rutile TiO$_2$ supercell (8 formula units) with 1 Zn and 2 Ta substituting for Ti atoms, minimum-energy arrangement among those tried, cell and ions relaxed to zero stress, Imm2, a ≤ b along the undistorted rutile axes, single-domain state, fixed cell, 0 K
functional: GGA-PBEsol
remark: the same calculation in r2SCAN+rVV10 missed its lab check; functionals disagree on whether it's polar; the cell is polar, so this may be a frozen ferroelectric's response; undoped rutile TiO2 comes out much too soft
smallest principal component of the static permittivity tensor: 106
intermediate principal value of the static permittivity tensor: 200
largest eigenvalue of the static dielectric tensor: 270

perovskite CaTiO3 with 2 La for Ca and 2 Sc for Ti in 8 formula units, one quasi-random cell, stress-free, space group P1, pseudocubic axes a ≤ b ≤ c, single domain at 0 K and fixed strain
functional: GGA-PBEsol
remark: the same calculation in r2SCAN+rVV10 missed its lab check; the perovskite cell's tilts and polarity may come from its cation order; functionals disagree on how polar it is; the cell is polar, so this may be a frozen ferroelectric's response; r2SCAN+rVV10 overestimates undoped CaTiO3's permittivity
smallest principal component of the static permittivity tensor: 55.4
intermediate principal value of the static permittivity tensor: 83.9
largest eigenvalue of the static dielectric tensor: 234

(111) SrTiO$_3$/CaHfO$_3$ perovskite SL, 1 and 1 cation planes in turn, stress-free, space group Pc, pseudocubic axes a ≤ b ≤ c, single domain at 0 K and fixed strain
functional: r2SCAN+rVV10 with PBEsol's Born charges and ε∞
remark: this method missed its lab check; the cell is polar, so this may be a frozen ferroelectric's response; omits the quantum motion that keeps real SrTiO3 non-polar
smallest principal component of the static permittivity tensor: 43.3
intermediate principal value of the static permittivity tensor: 47.9
largest eigenvalue of the static dielectric tensor: 49.9

perovskite SrTiO3 with 1 Na for Sr and 1 F for O in 8 formula units, lowest arrangement found, stress-free, space group Cm, pseudocubic axes a ≤ b ≤ c, single domain at 0 K and fixed strain
functional: DFT-LDA
remark: the same calculation in r2SCAN+rVV10 missed its lab check; a very soft mode makes the permittivity uncertain along one axis; functionals disagree over twofold along one direction; the cell is polar, so this may be a frozen ferroelectric's response; omits the quantum motion that keeps real SrTiO3 non-polar
smallest principal component of the static permittivity tensor: 107
intermediate principal value of the static permittivity tensor: 211
largest eigenvalue of the static dielectric tensor: 670